Simulation summary

Hf$_{0.5}$Zr$_{0.5}$O$_2$ in the antipolar Pbca structure with a cation-site Ti doping level of 12.5%, polar-phase (111) in-plane lattice, ε$_∥$ = +2%, this phase in its lowest-energy epitaxial orientation, single quasirandom Hf$_{14}$Zr$_{14}$Ti$_4$O$_{64}$ supercell by DFT-r2SCAN (remark: not checked against measurements) -> energy relative to the polar orthorhombic Pca2_1 film 25.8 meV per formula unit